Calculations on Rb₂MnHgF₆ (#225) with GGA-PBEsol yield a net spin moment of 0.3 μ_B/atom.

With optB88-vdW, we obtain for a platinum-for-nickel substitution in Co₂NiSi₆ (#12) (1 out of 4) a mean density of states in a window of roughly ±0.4 eV centred on EF of 0.253 states/eV per atom.

Calculations on the W₂Ta(101̄0) surface (#164) (3.9 Å thick film) with GGA-PBEsol yield a calculated Eg of 0.0 eV.

With GGA-PBEsol, we obtain for a neutral Mg vacancy (site 2 of 3) in Mg3Zn4O7 (R3m) (42-atom cell, from the pure elements) an energy of formation of 8.5 eV.

With GGA-PBE, we obtain for Fe₂Co₃Ni₃ (#47) a bulk modulus B0 of 196 GPa.

With GGA-PBEsol, we obtain for a substitutional gallium impurity (site 2 of 4) in silicon (Si) (#12) (12.5% Ga doping) a calculated HOMO-LUMO gap of 0.000 eV.

With r²SCAN, we obtain for a lead-for-gallium substitution in a sheet of ordered Al₀.₅Ga₀.₅Te (20% Pb doping) (remark: doubtful) an E_vac − E_VBM of 4.6 eV.

With GFN1-xTB (tight binding), we obtain for GeC3 (P-4m2) a volume of 9 A^3/atom.